DFT results

Within PET-OMat-S (machine-learned potential), Cu₃LiNa₂Si₆ [#155] is found to have a lowest optical phonon at the zone centre (negative if imaginary) of -132.8 cm⁻¹. Within rev-vdW-DF2, MoO3-II [P21/m] (+3% shear strain between [100] and [010]) (remark: doubtful) is found to have a hole mass (harmonic mean over directions) of 1.740 m_e. Cu₃NiRu₂W₂ [#69] was studied in PBEsol, where its volume equals 12.8 Å³ per atom. ZrMo3 [Fm-3m] was studied in PET-OMat-S (machine-learned potential), where its shear modulus (Hill average) equals 58.21 GPa, its Young's modulus (Hill average) equals 158.8 GPa, its elastic constant C11 equals 311.9 GPa, its elastic constant C12 equals 135.9 GPa, its elastic constant C44 equals 43.88 GPa and its Poisson's ratio (Hill average) equals 0.364. hexagonal tungsten monocarbide [#187] was studied in PBEsol, where its density of states within about 0.2 eV of the Fermi level equals 0.146 states/eV per atom and its energy relative to the P4/nmm structure equals -426.6 meV/atom. Within r2SCAN, Al₃Mn₂Pd [#123] (spin polarisation off) is found to have a density of states within about 0.4 eV of the Fermi level of 1.021 states/eV per atom. AsMgZr₃ [#221] was studied in vdW-DF-cx, where its calculated band gap equals 0.00 eV. Within MACE-MPA-0+D3(BJ) (machine-learned potential), Pb2TiSnO6 [Pmm2] is found to have a lowest optical phonon at the zone centre (negative if imaginary) of -48.07 cm⁻¹.